At the r2SCAN meta-GGA level, α-ThSi2 shows a bulk modulus B of 111 GPa.

According to r2SCAN+rVV10, CrMo7S16 (P-6m2) has a bulk modulus B of 55 GPa.

At the r2SCAN+rVV10 level, ZnNa6O4 (#186) shows a bulk modulus B of 64 GPa.

At the r2SCAN meta-GGA level, NiMnSi2 (#4) shows a bulk modulus B of 185 GPa.